Q: What does transition-state theory on r2SCAN+rVV10 give for the reaction [C2H3O2]* + Mo(NMe2)4 → NMe2* + [C2H3O2]Mo(NMe2)3* (Mo(NMe2)4 = tetrakis(dimethylamido)molybdenum) at a full inhibitor layer of acetic acid (bound by AcOH → C2H3O2* + ½ H2; 7.4 per nm²), less one molecule per cell, on bare W(110) (1.48 nm² cell, gas at 10 Pa) (remark: not checked against measurements; a structure isn't fully relaxed; from a constrained structure, not a true saddle; with estimated vibrations)?
A: The log10 of the first-order pre-exponential factor for reaction of the adsorbed species in s⁻¹ at 250 °C is 8.6 and the decadic logarithm of the rate coefficient in s⁻¹ for reaction out of the adsorbed state at 250 °C is -51.2.

Q: What does CCSD(T)//PBE0-D3(BJ) give for the gas-phase reaction AlH3(NEtMe2) + NH3 → AlH2(NH2)(NEtMe2) + H2 (remark: not checked against measurements)?
A: The ΔrH(298 K) is -66.9 kJ mol⁻¹.

Task: estimate the PBEsol ΔSCF on r2SCAN+rVV10 geometries result for a surface Si atom (bonded to 3 Si, and to F of the adsorbate; 0.3 Å below the adsorbate-free surface's top heavy atom) beside reacted BF3 (split into BF2 (on Si) and F (on Si)) on clean (100) surface of silicon with p(2×2) ordering of buckled dimers (adsorbed at a surface density of 0.85 × 10¹⁴ per cm²) (remark: its lab check passed, but had no case like this; other products may be lower).
Answer: BE(Si 2p3/2) relative to E_vac of the surface prior to adsorption (single-line experimental calibration) 105.51 eV and XPS chemical shift of Si 2p3/2 from the substrate component 1.17 eV

Q: What does r²SCAN give for CaPtCd (Pnma) (axes b < a < c)?
A: The a is 7.257 angstrom, the unit-cell parameter b is 4.285 angstrom and the lattice parameter c is 8.523 angstrom.

Q: What does TASK on r2SCAN geometries give for SnO2 (P42/mnm) with Mo on 2.08% of the Sn sites (5.7×10²⁰ cm⁻³) (periodic array of neutral dopants, at the undoped r2SCAN lattice, no spin-orbit coupling) (remark: the same calculation in HSE06 missed its lab check; other states lie between the host-like edges)?
A: The theoretical Eg(doped) − Eg(undoped), taken between host-like band edges is 0.070 eV.

Task: estimate the r2SCAN+rVV10 with HSE06 band edges result for B at the Sb position in gallium(III) antimonide (at the chemical-potential limit giving the lowest formation energy, Δμ(B) = 0 eV, Δμ(Sb) = -0.42 eV (elemental references)) (remark: an unsure finite-size correction; not checked against measurements).
Answer: E_f(q = -2, EF = E_VBM) 2.26 eV and formation energy for EF in the middle of the band gap 1.38 eV

Task: estimate the r²SCAN result for an O atom (bonded to 1 In, 1 Ga and 1 Zn; to 2 In, 1 Ga and 1 Zn without the defect; 2.56 Å from the defect) at an O vacancy (charge +2; the missing O was bonded to 2 In and 2 Zn; nearest metals Zn at 2.2 Å, Zn at 2.7 Å, In at 2.9 Å, Ga at 3.1 Å and Ga at 3.1 Å) in amorphous In-Ga-Zn oxide (In:Ga:Zn = 3:1:1) (remark: not checked against measurements; a learned potential made the glass; without the cell's charged background, about 0.2 eV higher per unit of positive charge; with the core hole its sign may differ).
Answer: initial-state ΔBE(O 1s) vs. the O mean in the defect-free film 0.16 eV and ΔEB(O 1s, initial state) with respect to the same site in the defect-free cell 0.03 eV

Task: estimate the transition-state theory with Eckart tunneling on PW6B95-D3(BJ)//ωB97X-D3(BJ) result for the gas-phase ligand exchange Ru(CH3)Cp(CO)2 + AlH3 → RuH(CH3)(CO)2 + AlH2Cp (remark: not checked against measurements; in ωB97M-V at 300 °C it's limited by the products' separation, so only an upper bound).
Answer: log₁₀[k∞(100 °C)/(cm³ molec⁻¹ s⁻¹)] -25.2, log₁₀[k∞(200 °C)/(cm³ molec⁻¹ s⁻¹)] -21.1, log₁₀[k∞(300 °C)/(cm³ molec⁻¹ s⁻¹)] -18.5 and log₁₀[k∞(400 °C)/(cm³ molec⁻¹ s⁻¹)] -17.0

Task: estimate the rev-vdW-DF2 result for the reaction Al(CH3)2F* → Al(CH3)F* + CH3* on Mo(111) (remark: the saddle has no imaginary mode on a rigid slab).
Answer: dTS(Al-C), breaking bond 2.70 angstrom, q_Bader(ads) at the TS -0.44 e and ZPE correction to the forward barrier -0.03 eV

Q: What does ωB97X-D3(BJ) give for gaseous Se(OH)(OiPr) (name: hydroxo(isopropoxo)selenium)?
A: The Hirshfeld charge of the selenium atom is 0.20 e, the Hirshfeld partial charge of the OH fragment is -0.11 e and the OiPr Hirshfeld charge is -0.10 e.

Q: What does r2SCAN-D4//PBE0-D3(BJ) give for the gas-phase reaction WO2(OtBu)2 → WO2(OtBu) + OtBu (remark: not checked against measurements)?
A: The bond dissociation enthalpy (BDE) at 298 K is 451.4 kJ mol⁻¹.

Q: What does rev-vdW-DF2 on r2SCAN+rVV10 geometries give for the reaction Si-H + H2 → Si-H + H2 of one molecule with one Si-H bond in a-SiC:H with 42 at.% H (modeled as Si40C44H60) (minimum from a search over such bonds) (remark: the same calculation in r2SCAN+rVV10 missed its lab check on reaction energies; the glass is a bond-switching model; an exchange, so it measures only a rearrangement of the glass)?
A: The reaction energy E_rxn (w.r.t. the isolated molecule and bare glass, by-product outgassed, negative if downhill) is 0.00 eV.